First-principles data

Q: What does WC give for GeAlGaO4 (Cc) (remark: doubtful: it includes the strain energy of another functional's geometry)?
A: The energy of mixing from GeGa2O4 and GeAl2O4 in the Ama2 structure is 5.071 meV/atom.